Q: What does HSE06 ΔSCF give for a Hf atom (bonded to 7 O at 2.02 to 2.31 Å; 6.5 Å from the defect's centre; 4.1 Å into the monoclinic HfO2 from the interface) at interstitial H (charge +1; 0.2 Å into the monoclinic HfO2 from the interface) in a stack of m-phase HfO₂(001) on an amorphous SiO₂ layer (remark: atoms' shifts narrowly missed their lab check; one small model of the interface; the frozen core made Hf's shifts 21% too large in test molecules)?
A: The Hf 4f CLS vs. the average BE in the defect-free m-HfO₂ interior is 0.10 eV.

Task: estimate the r2SCAN ΔSCF on HSE06 geometries result for a Hf atom (bonded to 1 H at 1.80 Å and 5 O at 2.04 to 2.27 Å; bonded to the added H; 1.0 Å into the amorphous Hf0.5Zr0.5O2 from the interface) at interstitial H (charge -1; 0.5 Å into the amorphous SiO2 from the interface) in a stack of amorphous Hf₀.₅Zr₀.₅O₂/amorphous SiO₂ heterostructure (remark: atoms' shifts narrowly missed their lab check; one small model of the interface; includes a wider rearrangement of the stack; the frozen core made Hf's shifts 21% too large in test molecules).
Answer: XPS binding-energy shift of Hf 4f from the same atom's defect-free value -0.30 eV